Simulation summary

Formula & Symmetry & System & Functional & Remark & Result \\
\hline
Sc2NiGa3 & P3m1, No. 156 & - & HISS & - & calculated electronic band gap 0.00 eV \\
Co2FeAl & P4/mmm, No. 123 & - & hybrid DFT (HSE06) & without LO-TO splitting & highest optical phonon frequency at Γ 351 1/cm \\
Ru2RhNi & P2/m, No. 10 & - & DFT (r2SCAN) & - & mean bond length between the Ni site and its 12 nearest neighbours 2.635 Å \\
K2ScRuO6 & Fm-3m, No. 225 & - & DFT (r2SCAN) & - & VRH Poisson's ratio 0.247; polycrystalline P-wave velocity 7.899 km s⁻¹; shear sound speed (polycrystalline) 4.580 km s⁻¹; θD from elastic constants 649.6 K \\
TiS & P6_3/mmc, No. 194 & uniaxial strain ∥ [1-100]: -3.6%, transverse dimensions constant & DFT (r2SCAN) & without LO-TO splitting & highest optical phonon frequency at Γ 364 1/cm \\
Ca3HgF8 & Pm-3m & - & DFT (r2SCAN) & - & mass per unit volume 4.759 g/cm3; average distance from each atom to its closest neighbor 2.368 Å; unit-cell parameter a 5.485 Å; average distance d_avg from Ca to the 8 nearest atoms 2.364 Å; average distance d_avg from Hg to the 8 nearest atoms 2.407 Å \\
HgCd3SeTe3 & P3m1, No. 156 & - & DFT (r2SCAN) & - & atomic volume 33.7 A^3/atom \\
CdHfF6 & Fm-3m, No. 225 & under 16 GPa pressure & hybrid DFT (HSE06) & - & calculated smallest direct gap 8.866 eV \\